We ran PET-OMat-S (machine-learned potential) on BeTl2TiTe4 [Fmm2] (remark: without LO-TO splitting) and found that its highest optical phonon frequency at Γ is 399 cm-1.
We ran HSE12 on BaCo2Si [P6_3/mmc] (-3.6% isotropic strain within the (0001) plane) and found that its D(E) averaged from about 0.2 eV below to about 0.2 eV above E_F is 0.306 states/eV per atom, its spin polarization near E_F is -23.85 % and its highest spin moment of any atom is 1.920 Bohr magnetons.
When TaNb2VN4 [Pmm2] (3 GPa) is calculated with GGA-PBEsol, the min. optical phonon freq. at Γ (imag. as negative) is 186.9 cm-1.
When n = 2 Ruddlesden–Popper Sr3Ti2O7 is calculated with DFT-LDA, the electron effective mass is 0.56 mₑ.
When Ti4Ru5Al [P4/mmm] is calculated with PET-OMat-S (machine-learned potential), the compression modulus is 203 GPa.
When a sheet of Ge4Se3Te is calculated with GW (G0W0 from r2SCAN), the calculated E_gap is 1.4 eV.
When ScPd2 [Fd-3m] is calculated with PET-OMat-S (machine-learned potential), the shear modulus (VRH average) is 49.73 GPa, the Young's modulus E in the Hill approximation is 132.8 GPa, the c11 is 178.7 GPa, the c12 is 111.7 GPa, the c44 is 64.78 GPa and the ν (Hill average) is 0.335.
We ran GGA-PBEsol on BaNi2Ga [P6_3/mmc] and found that its compression modulus is 69 GPa.